Calculated properties

| compound | symmetry | system | functional | median mean free path of heat carriers [nm] | v_median of heat-carrying phonons [km/s] | median lifetime of the phonons responsible for heat conduction [ps] |
|---|---|---|---|---|---|---|
| Tb3CuSiS7 | P6_3, hexagonal | 300 K | r²SCAN | 50 | 2.4 | 17 |